hexagonal Si<sub>3</sub>Ti<sub>5</sub>, Sb<sub>Si</sub>, 1 in 18 by TM (remark: doubtful: it includes the strain energy of another functional's geometry) → energy of substitution 0.93 eV
BrCuHgSe in Pmma, #51, Al<sub>Hg</sub> (site 2 of 2), 1 in 8 by r2SCAN meta-GGA → energy of substitution -0.48 eV
C<sub>2</sub>PSV<sub>4</sub> in P-6m2, #187, N<sub>C</sub>, 1 in 8 by r2SCAN meta-GGA → energy of substitution -0.78 eV
MoP<sub>4</sub>TaW<sub>2</sub> in P3m1, #156, Sb<sub>P</sub> (next to 3 Mo and 3 W), 1 in 16 by DFT-LDA (remark: doubtful: it includes the strain energy of another functional's geometry) → energy of substitution 2.94 eV
Ag<sub>2</sub>Au<sub>7</sub> in P-31m, #162, Zn<sub>Au</sub> (next to 6 Ag and 6 Au), 1 in 21 by r²SCAN+SOC (remark: doubtful: it includes the strain energy of another functional's geometry) → energy of substitution -0.06 eV
Cd<sub>4</sub>HgO<sub>5</sub> in C2/m, #12, Cl<sub>O</sub> (next to 6 Cd), 1 in 15 by MACE-MPA-0 (machine-learned potential) → energy of substitution 0.96 eV
cubic perovskite BaNbO<sub>3</sub>, Re<sub>Nb</sub>, 1 in 8 by MACE-MPA-0 (machine-learned potential) → energy of substitution 3.57 eV
CaZn in R-3m, #166, Li<sub>Zn</sub>, 1 in 14 by r²SCAN+rVV10 (remark: doubtful: it includes the strain energy of another functional's geometry) → energy of substitution 0.82 eV